- N3TiZr2 (P2/m), neutral Zr vacancy (site 3 of 3), 24-atom cell, chemical potentials of the pure elements: GGA-PBEsol E_f 4.23 eV
- CN2NbTi2 (P3m1), neutral C vacancy, 24-atom cell, chemical potentials of the pure elements: MACE-MPA-0 (machine-learned potential) E_f 0.96 eV
- ordered Mg0.25Zn0.75O (Pm-3m), neutral O vacancy (next to 6 Zn), 32-atom cell, chemical potentials of the pure elements: PBEsol+D3 (remark: doubtful: it includes the strain energy of another functional's geometry) E_f 4.75 eV
- NbP (P-6m2), neutral P vacancy, P-rich case, periodic cell with 36 atoms: WC (remark: doubtful: it includes the strain energy of another functional's geometry) E_f 4.18 eV